DFT results

orthorhombic PdAg3 intermetallic (space group Cmmm) by r²SCAN (remark: doubtful) → average electron speed at the Fermi level 9.455 10⁵ m/s
CdSnSSe (space group Pmm2) by DFT-LDA (remark: doubtful) → average electron speed at the Fermi level 6.239 10⁵ m/s
cubic AgCu2Sn intermetallic (space group Fm-3m), (111) biaxial strain, ε = +4.5% by DFT-LDA (remark: doubtful) → average electron speed at the Fermi level 10.24 10⁵ m/s
AuSn3 (space group I4/mmm) by DFT-LDA (remark: doubtful) → average electron speed at the Fermi level 10.07 10⁵ m/s
monoclinic Cu2NBr (space group C2) by TPSS → average electron speed at the Fermi level 2.159 10⁵ m/s
tetragonal In2CO (space group P4/mmm) by GGA-PBE → average electron speed at the Fermi level 7.899 10⁵ m/s
L11 NiCu (space group R-3m), [1-100] axis strained uniaxially by -0.8% by rev-vdW-DF2 → average electron speed at the Fermi level 3.732 10⁵ m/s
simple cubic antimony by PW91 → average electron speed at the Fermi level 15.75 10⁵ m/s